According to HSE, a Co(Hf) center in monoclinic hafnium oxide (#14) (net spin 2 μB at charge +1 and 3 μB at charge 0, in a metastable form at charge 0) (remark: the same atoms are lower as another defect; the spin is unsure; a lower electronic state was found; such values missed their lab check) has a free-to-bound emission linewidth at 0 K (electron capture in charge state +1) of 0.56 eV.